Computed values

[hybrid DFT (HSE06)] double perovskite strontium aluminum tantalate, Cu substituting for Ta (Cu_Ta), Cu doping level: 25%: unit-cell parameter a = 7.731 Å, average distance from the impurity site to the 6 nearest atoms = 1.879 Å, atomic volume change ΔΩ/Ω0 = -1.848 %
[r²SCAN+SOC] rhombohedral Au2SbTe (11-20) [R-3m], 4.0-Å-thick slab: surface energy per unit area = 0.60 J/m²
[r²SCAN+rVV10] stannite silver zinc tin sulfide, W substituting for Sn (W_Sn), 1-in-4 replacement (remark: doubtful: the moment doesn't fit the electron count, so bands are partly filled on this k-mesh): total spin magnetic moment of the cell = 1.835 μ_B, largest on-site spin moment = 1.011 μ_B
[DFT (r2SCAN)] InAlSb2 [P-4m2], (100) surface, 6.7 Å film: surface energy per unit area = 0.56 J/m²
[r²SCAN+SOC] monoclinic Sr2CaYMg8Pt4 [Cm] (remark: doubtful: it includes the strain energy of another functional's geometry): E_mix (ref. SrCaMg4Pt2 and SrYMg4Pt2, both Amm2) = 0.926 meV per atom
[hybrid DFT (HSE06)] monoclinic Rb2Li2Zn2TeS3 [C2]: density = 3.688 g cm⁻³, average nearest-neighbor distance ⟨dNN⟩ = 2.654 Å, unit-cell parameter a = 5.823 Å, length of lattice vector b = 14.29 Å, lattice parameter c = 5.836 Å, β angle of the conventional unit cell = 91.01 °
[EAM (force field)] trigonal PtNi3Cu2Al4 [P3m1]: V/N = 14.8 Å³/atom
[DFT (r2SCAN)] monoclinic SrAgTaS4 (001) [P2_1/m], 7.7-Å-thick slab: VBM depth below vacuum = 5.82 eV
[rev-vdW-DF2] monoclinic Al2Ga4Te3S3 [Cm]: conduction-band effective mass = 0.27 m_0
[PET-OMat-S (machine-learned potential)] tetragonal Y8Ir6CuAu [I4/mmm]: ΔEf = -0.78 eV atom⁻¹
[DFT (r2SCAN)] monoclinic Sc2CoSiGe (010) [C2/m], 7.9-Å-thick slab: average nearest-neighbor distance ⟨dNN⟩ = 2.436 Å, slab thickness between the outermost nuclei = 6.405 Å, minimum interatomic distance = 2.145 Å
[DFT (LDA)] tetragonal MnPt8 [I4/mmm], neutral Mn antisite on the Pt site (Mn_Pt) (next to 1 Mn and 11 Pt), 27-atom host supercell: mean density of states in a window of roughly ±0.4 eV centred on EF = 1.155 states/eV per atom, electron spin polarization in an energy window around EF = 29.94 %, largest on-site spin moment = 3.553 μ_B
[hybrid DFT (HSE06)] bismuth selenobromide, neutral missing Br atom (v_Br) in a sheet, 36-atom host supercell (remark: doubtful): CBM depth below vacuum = 4.85 eV
[DFT (r2SCAN)] K3Cl2I [P-3m1], (11-20) surface, 6.9 Å film: CBM depth below vacuum = 1.22 eV
[hybrid DFT (HSE06)] tetragonal Na2CdSiSe4 [I-42m]: V/N = 24.2 Å³/atom
[hybrid DFT (HSE06)] tetragonal Ta4Rh5 (100) [I4/mmm], 8.4-Å-thick slab: mean density of states in a window of roughly ±0.2 eV centred on EF = 0.630 states/eV per atom
[DFT (r2SCAN)] trigonal silicon carbide [P3m1], Re substituting for Si (Re_Si) (site 1 of 5), 1-in-20 replacement (remark: doubtful): substitutional energy = 4.99 eV
[DFT (LDA)] tetragonal AgBiF4 (110) [I4_1md], 10.8-Å-thick slab: theoretical direct band gap = 2.632 eV
[PET-MAD-S 1.6 (machine-learned potential)] trigonal YZr3C2S2 [P3m1] (remark: without LO-TO splitting): highest-frequency Γ mode without LO–TO splitting = 532 1/cm
[r²SCAN+rVV10] monoclinic HfZrS2Se2 [C2/m], nanosheet, N = 5 layers: VBM depth below vacuum = 6.21 eV
[DFT-PBEsol] orthorhombic La2RhSn4 (010) [Amm2], 11.5-Å-thick slab: surface energy per unit area = 1.15 J/m²
[MACE-MPA-0 (machine-learned potential)] rhombohedral RbAlSbH [R3m] (remark: without LO-TO splitting): highest-frequency Γ mode without LO–TO splitting = 1496 1/cm
[vdW-DF2] tetragonal Mg2Y [I4_1/amd], Zr substituting for Y (Zr_Y), 1-in-8 replacement: mean density of states in a window of roughly ±0.4 eV centred on EF = 1.006 states/eV per atom
[rigid-ion Morse (force field)] orthorhombic scandium chromite (001) [Pnma], 10.0-Å-thick slab (remark: not the ground state): surface energy per unit area = 2.46 J/m²